Within r2SCAN meta-GGA, substitutional rhenium on the beryllium site (Re_Be) in wurtzite BeO is found to have a Bader charge on Re for defect charge state q = +4 of 2.78 e, a Bader charge on Re for defect charge state q = +3 of 2.48 e, a Bader charge on Re for defect charge state q = +2 of 2.06 e, a Bader charge on Re for defect charge state q = +1 of 1.61 e, a Bader charge on Re for defect charge state q = 0 of 1.14 e and a Bader charge on Re for defect charge state q = -1 of 0.62 e.
Within r²SCAN+rVV10, substitutional rhenium on the aluminum site (Re_Al) in Al₄Sb₃As (P4̄3m, cubic) (ordered phase of the alloy) is found to have a Bader charge on Re for defect charge state q = +2 of 0.22 e, a Bader charge on Re for defect charge state q = 0 of 0.11 e and a Bader charge on Re for defect charge state q = -1 of 0.03 e.